DFT results

1. RaPd3P2 (space group C2/m), (40-1) surface: r2SCAN work function 3.94 eV
2. MgCu2-type ZrZn$_{2}$: the RPA on formation and cohesion (on r2SCAN's orbitals) (remark: from hcp Zr) ACFDT-RPA formation energy -0.28 eV atom⁻¹ [experiment: formation enthalpy -148 kJ/mol, or -0.512 eV/atom (298 K)]
3. Gd3MnO7 (space group Cmcm): HSE06 computed electronic band gap 0.00 eV
4. MgPdAu$_{4}$ (space group C2/m): r2SCAN computed electronic band gap 0.00 eV